formula  space group  case  method  remark  result
tetragonal MnFeIr2  No. 119  -  WC  -  density of states within about 0.2 eV of the Fermi level 1.141 states/eV per atom; mean Fermi velocity 2.974 10⁵ m/s; spin polarisation near the Fermi level -2.96 %; largest spin moment on one atom 2.478 μB
tetragonal YCuSn  No. 129  -  r2SCAN-L  -  density of states within about 0.2 eV of the Fermi level 0.299 states/eV per atom
CoSiN2  P63/mmc  -  vdW-DF2  -  density of states within about 0.2 eV of the Fermi level 0.749 states/eV per atom; shear modulus (Hill average) 90.72 GPa; Young's modulus (Hill average) 230.7 GPa; elastic constant C11 218.7 GPa; elastic constant C12 81.29 GPa; elastic constant C13 130.7 GPa
rhombohedral NiZn5  No. 155  -  r²SCAN  -  density of states within about 0.2 eV of the Fermi level 0.311 states/eV per atom
orthorhombic AgGe  No. 63  -  PBEsol  -  density of states within about 0.2 eV of the Fermi level 0.343 states/eV per atom; Drude plasma energy (mean over directions) 7.264 eV; resistivity times mean free path, ρλ (mean over directions) 10.00 10⁻¹⁶ Ω m²
orthorhombic Re5Ga  No. 65  +3% (100) biaxial strain  rev-vdW-DF2  -  density of states within about 0.2 eV of the Fermi level 1.077 states/eV per atom; energy relative to the unstrained cell 26.64 meV/atom; mean in-plane stress, positive in tension 8.758 GPa
cubic BeGaB  No. 216  -  r²SCAN  -  density of states within about 0.2 eV of the Fermi level 0.034 states/eV per atom
cubic PdCuZn2  No. 225  -  r²SCAN  -  density of states within about 0.2 eV of the Fermi level 0.291 states/eV per atom; mean Fermi velocity 11.83 10⁵ m/s; Drude plasma energy (mean over directions) 9.164 eV; resistivity times mean free path, ρλ (mean over directions) 7.117 10⁻¹⁶ Ω m²
cubic Mg2NiAg  No. 225  -  vdW-DF3-opt1  -  density of states within about 0.2 eV of the Fermi level 0.423 states/eV per atom; mean Fermi velocity 8.062 10⁵ m/s
trigonal Ti4Ga2CN  No. 164  -  WC  doubtful: the average over energy may be far from the value at the Fermi level itself, and can even change the other way  density of states within about 0.2 eV of the Fermi level 0.424 states/eV per atom
orthorhombic Ti2RuSi2  No. 71  +1.6% (001) biaxial strain, out-of-plane dimension fixed  r²SCAN  -  density of states within about 0.2 eV of the Fermi level 0.665 states/eV per atom; energy relative to the unstrained cell 11.41 meV/atom; mean in-plane stress, positive in tension 7.465 GPa
orthorhombic TaNb3Mo4  No. 47  +1.6% [010] uniaxial strain, lateral dimensions fixed  HISS  -  density of states within about 0.2 eV of the Fermi level 0.572 states/eV per atom; energy relative to the unstrained cell 3.921 meV/atom; uniaxial stress, positive in tension 4.591 GPa
Zr2VFe3  R-3m  -  PBEsol  -  density of states within about 0.2 eV of the Fermi level 0.993 states/eV per atom; spin polarisation near the Fermi level -25.66 %; shear modulus (Hill average) 58.73 GPa; Young's modulus (Hill average) 158.7 GPa; elastic constant C11 303.2 GPa; elastic constant C12 132.3 GPa
trigonal Ga3SbN3As  No. 156  cell parameters taken from Ga3AlN3As  r2SCAN+SOC  -  density of states within about 0.2 eV of the Fermi level 0.181 states/eV per atom
hexagonal Mg5Zn  No. 187  -  mBEEF  -  density of states within about 0.2 eV of the Fermi level 0.329 states/eV per atom
cubic MgHfCu4  No. 216  -  r²SCAN  -  density of states within about 0.2 eV of the Fermi level 0.320 states/eV per atom
hexagonal FeSi  No. 191  cell parameters taken from FeGe  PBEsol  -  density of states within about 0.2 eV of the Fermi level 0.726 states/eV per atom; spin polarisation near the Fermi level -60.24 %; largest spin moment on one atom 1.337 μB
B2 VRu  No. 221  -3% (111) biaxial strain  PBEsol  -  density of states within about 0.2 eV of the Fermi level 1.511 states/eV per atom; mean Fermi velocity 3.185 10⁵ m/s; energy relative to the unstrained cell 33.34 meV/atom; mean in-plane stress, positive in tension -14.27 GPa
orthorhombic TiNbFe  No. 74  -  LAK  -  density of states within about 0.2 eV of the Fermi level 0.834 states/eV per atom
cubic HfFe4Pd  No. 216  -  MS1  -  density of states within about 0.2 eV of the Fermi level 0.732 states/eV per atom; spin polarisation near the Fermi level -31.62 %; largest spin moment on one atom 2.236 μB
tetragonal HfMnAu4  No. 123  at a pressure of 8 GPa  rSCAN  -  density of states within about 0.2 eV of the Fermi level 0.353 states/eV per atom; spin polarisation near the Fermi level 14.66 %; largest spin moment on one atom 4.128 μB
hexagonal Hf3W3Ge2Si  No. 189  -  PBEsol  -  density of states within about 0.2 eV of the Fermi level 0.936 states/eV per atom; shear modulus (Hill average) 94.48 GPa; Young's modulus (Hill average) 244.9 GPa; elastic constant C11 319.5 GPa; elastic constant C12 143.6 GPa; elastic constant C13 152.5 GPa
Ta2Ga  P63/mmc  -  LDA (VWN)  -  density of states within about 0.2 eV of the Fermi level 0.739 states/eV per atom
Y3C2  P-3m1  -  r2SCAN+SOC  -  density of states within about 0.2 eV of the Fermi level 0.325 states/eV per atom